1. Cu9In2Ge in P4/mmm, no. 123: PBEsol N(E) within ~0.4 eV of EF 0.290 states/eV per atom